First-principles data

| crystal | system | method | remark | ΔZPE of the forward barrier for H [eV] | ZPE correction to the forward barrier (D) [eV] | zero-point energy correction to the reverse barrier for hydrogen [eV] | zero-point shift of the backward barrier, ²H [eV] | change in reaction energy due to zero-point energy, for hydrogen [eV] | ZPE correction to the reaction energy (D) [eV] |
|---|---|---|---|---|---|---|---|---|---|
| C₃≡Si• centre near the nitrided SiO<sub>2</sub>/4H-SiC interfaces on the polar faces | 0.7 Å into the 4H-SiC from interface 1, the Si face, (0001), of 4H-SiC against nitrided SiO2, total charge 0, reaction: Si-H → bare Si + H on a nearby anion | DFT-r2SCAN | one path at one site in one model; only H's modes are counted; the same calculation in HSE06 missed its lab check | 0.042 | 0.030 | -0.016 | -0.011 | 0.058 | 0.041 |